{"formula": "HfTi2V6Mn3", "sg": "No. 71", "case": "(001) in-plane biaxial strain of -3.6%", "xc": "PET-OMat-S (machine-learned potential)", "ΔE vs. the undeformed cell [meV per atom]": 35.42, "⟨σ_∥⟩ (tension positive) [GPa]": -11.73}
{"formula": "Mn6AlGaN2", "sg": "Fm-3m", "xc": "HSE06", "remark": "doubtful", "G_VRH [GPa]": 62.13, "VRH Young's modulus [GPa]": 71.62, "C11 [GPa]": 88.25, "C12 [GPa]": -24.74, "C44 [GPa]": 66.20, "Poisson's ratio from the Hill-averaged bulk and shear moduli": -0.424}
{"formula": "HfAu", "sg": "No. 51", "xc": "r2SCAN", "ΔE_f [eV per atom]": -0.45}
{"formula": "In2Ga2PAs3", "sg": "No. 160", "case": "(10-10) in-plane biaxial strain of +1%", "xc": "Hartree-Fock", "ΔE vs. the undeformed cell [meV per atom]": 2.834, "⟨σ_∥⟩ (tension positive) [GPa]": 1.700}
{"formula": "ScSbS2", "sg": "No. 15", "xc": "HISS", "density of electronic states g(E) within roughly 0.2 eV on either side of the Fermi level [states/eV per atom]": 0.144}
{"formula": "BaPdInGa", "sg": "No. 160", "xc": "r2SCAN", "ρ [g/cm3]": 6.583, "mean nearest-neighbor separation [Å]": 2.891, "unit-cell parameter a [Å]": 4.514, "c-axis lattice parameter [Å]": 18.36, "average nearest-neighbor distance at the 6-coordinate In site [Å]": 2.865}
{"formula": "Cs2ScGaTe4", "sg": "C2", "xc": "PBEsol", "atomic volume [Å^3/atom]": 40.6}
{"formula": "LiAgAl2Se3Te", "sg": "No. 1", "xc": "PBEsol", "remark": "doubtful", "hole effective mass m_h* harmonically averaged over directions [m₀]": 0.458}
{"formula": "Kr", "sg": "No. 194", "case": "at 3 gigapascals", "xc": "rVV10", "lowest zone-centre optic mode frequency (negative when imaginary) [1/cm]": 47.65}
{"formula": "Ba3PtO4", "sg": "No. 139", "xc": "r²SCAN+SOC", "atomic volume [Å^3/atom]": 18.2}
{"formula": "Rb2I2BrCl", "sg": "No. 8", "case": "+3.38% [001]/[010] shear strain", "xc": "PBEsol", "ΔE vs. the undeformed cell [meV per atom]": 1.277, "τ_shear [GPa]": 0.289}
{"formula": "Hf2TiSnS4Se4", "sg": "C2/m", "xc": "optB88-vdW", "density of electronic states g(E) within roughly 0.4 eV on either side of the Fermi level [states/eV per atom]": 0.178}
{"formula": "Ga2NAs", "sg": "No. 160", "case": "at 3 gigapascals", "xc": "r2SCAN", "unit-cell parameter a [Å]": 3.554, "c-axis lattice parameter [Å]": 17.84, "ρ [g/cm3]": 5.831, "mean nearest-neighbor separation [Å]": 2.076, "shortest As–neighbor distance in the first coordination shell [Å]": 2.316, "longest As bond length in the first coordination shell [Å]": 2.417}
{"formula": "NiRhF6", "sg": "No. 148", "case": "(0001) in-plane biaxial strain of -2.4%", "xc": "LDA", "density of electronic states g(E) within roughly 0.2 eV on either side of the Fermi level [states/eV per atom]": 0.890, "degree of spin polarisation around E_F [%]": -28.91, "largest local spin magnetic moment μ_spin [μB]": 1.614}
{"formula": "ZnSc2Hf", "sg": "No. 123", "xc": "r2SCAN", "basal-plane resistivity due to electron-phonon scattering at 300 K [μΩ-cm]": 67.45, "e-ph resistivity at 300 K (I ∥ c) [μΩ-cm]": 173.6, "λ_e-ph": 0.736, "electronic mean free path at T = 300 K [nm]": 2.332}
{"formula": "LuGa3Al2", "sg": "No. 164", "xc": "MACE-MPA-0 (machine-learned potential)", "bulk modulus B_0 [GPa]": 69}
{"formula": "Ca2Li2HfSe5", "sg": "C2/m", "xc": "rev-vdW-DF2", "calculated band gap [eV]": 0.59}
{"formula": "Zr2InAs", "sg": "Cm", "xc": "optB86b-vdW", "density of electronic states g(E) within roughly 0.4 eV on either side of the Fermi level [states/eV per atom]": 0.547}
{"formula": "Sc2HfCu", "sg": "No. 123", "case": "-0.5% [001] uniaxial strain", "xc": "MACE-MPA-0 (machine-learned potential)", "lowest zone-centre optic mode frequency (negative when imaginary) [1/cm]": 97.37}
{"formula": "Ta3VW2C3", "sg": "P3m1", "xc": "rev-vdW-DF2", "density of electronic states g(E) within roughly 0.2 eV on either side of the Fermi level [states/eV per atom]": 0.409}
{"formula": "HfV2In4", "sg": "No. 139", "xc": "r2SCAN", "density of electronic states g(E) within roughly 0.4 eV on either side of the Fermi level [states/eV per atom]": 0.600}
{"formula": "ZrMo2N", "sg": "No. 129", "case": "keeping the ZrNb2N lattice", "xc": "r2SCAN", "lowest zone-centre optic mode frequency (negative when imaginary) [1/cm]": 82.56}
{"formula": "Al2CO", "sg": "No. 166", "case": "(10-10) in-plane biaxial strain of +0.75%", "xc": "r2SCAN", "strain along the (10-10) plane normal [%]": -0.366}
{"formula": "CdGe2SiP4", "sg": "Fmm2", "xc": "PBEsol+D3", "density of electronic states g(E) within roughly 0.2 eV on either side of the Fermi level [states/eV per atom]": 0.102}